Compound	Symmetry	System	Functional	Remark	Result
In1 N2 Sc1	C2/m, no. 12	-	PBEsol	-	E_form -0.94 eV/atom
orthorhombic Sb₂Se₃	Pnma, no. 62	+2% [001] uniaxial strain, lateral dimensions fixed	rVV10	-	lowest zone-center optical phonon frequency (negative if imaginary) 11.74 cm-1
La2AuCu	Pm	-	SG4	-	near-Fermi-level density of states (DOS, window half-width ≈ 0.2 eV) 0.893 states/eV per atom; average Fermi velocity 2.810 10⁵ m/s
SnGe3Se3Te	Pm	-2.4% biaxial strain in the (001) plane	HSE06	-	calculated E_gap 0.50 eV
LiNbO3-type ZnSnO3	R3c	+0.75% uniaxial strain along [0001]	r2SCAN	-	mean strain normal to the load axis -0.196 %
Ba1 Cd1 Mg1 Pd1	Cm, no. 8	-	HSE06	-	calculated E_gap 0.00 eV
As1 Ca1 Cs1	P4/nmm, no. 129	-	BEEF-vdW	without LO-TO splitting	highest optical phonon frequency at Γ 202 cm-1
2H-AgAlO₂	-	-	WC	-	calculated min. direct gap 2.503 eV